Simulation summary

FeB-type HfSi (applied [010]–[100] shear of +1.12%) was studied in PBEsol, where its density of states within about 0.2 eV of the Fermi level equals 0.222 states/eV per atom, its energy relative to the unstrained cell equals 1.026 meV/atom and its shear stress equals 1.761 GPa.
Within r²SCAN+SOC, tetragonal AgAl₅ [No. 123] is found to have a density of states within about 0.2 eV of the Fermi level of 0.343 states/eV per atom.
MoCu [Pmmn] (on the lattice of TaCu) was studied in LDA, where its density of states within about 0.2 eV of the Fermi level equals 0.838 states/eV per atom and its mean Fermi velocity equals 3.284 10⁵ m/s.
Within r²SCAN+rVV10, monoclinic Zr₂CoNi [No. 11] (biaxial ε∥ = -1%, (001) plane) is found to have a density of states within about 0.2 eV of the Fermi level of 0.811 states/eV per atom, an energy relative to the unstrained cell of 1.665 meV/atom and a mean in-plane stress, positive in tension of -1.620 GPa.
Within LDA, cubic Mo₃Cu [No. 223] is found to have a density of states within about 0.2 eV of the Fermi level of 0.769 states/eV per atom.
antifluorite Rh₂As was studied in HSE12, where its density of states within about 0.2 eV of the Fermi level equals 0.257 states/eV per atom and its mean Fermi velocity equals 10.75 10⁵ m/s.
omega-Ti (+1.5% strain applied along the [0001] axis) was studied in r²SCAN, where its density of states within about 0.2 eV of the Fermi level equals 0.852 states/eV per atom, its mean Fermi velocity equals 2.330 10⁵ m/s, its energy relative to the unstrained cell equals 3.030 meV/atom and its uniaxial stress, positive in tension equals 3.627 GPa.
Within r²SCAN, rhombohedral HfZrCrMo₃ [No. 160] (remark: doubtful: the average over energy may be far from the value at the Fermi level itself, and can even change the other way) is found to have a density of states within about 0.2 eV of the Fermi level of 0.538 states/eV per atom.
tetragonal Mg₂Hf₂Zr [No. 139] was studied in PBEsol, where its density of states within about 0.2 eV of the Fermi level equals 0.679 states/eV per atom, its shear modulus (Hill average) equals 42.11 GPa, its Young's modulus (Hill average) equals 105.5 GPa, its elastic constant C11 equals 149.8 GPa, its elastic constant C12 equals 20.77 GPa and its elastic constant C13 equals 56.20 GPa.
tetragonal AuCoP [No. 129] (lattice parameters set to RhCoP values) was studied in SOGGA, where its density of states within about 0.2 eV of the Fermi level equals 0.751 states/eV per atom.
Within PBEsol, orthorhombic ScTiIr₂ [No. 65] is found to have a density of states within about 0.2 eV of the Fermi level of 0.581 states/eV per atom, a mean Fermi velocity of 4.696 10⁵ m/s, a shear modulus (Hill average) of 85.80 GPa, a Young's modulus (Hill average) of 226.8 GPa, a Drude plasma energy (mean over directions) of 5.202 eV and a resistivity times mean free path, ρλ (mean over directions) of 10.10 10⁻¹⁶ Ω m².
Within HSE06, rhombohedral Zn₂Ni₃Si [No. 166] is found to have a density of states within about 0.2 eV of the Fermi level of 0.212 states/eV per atom.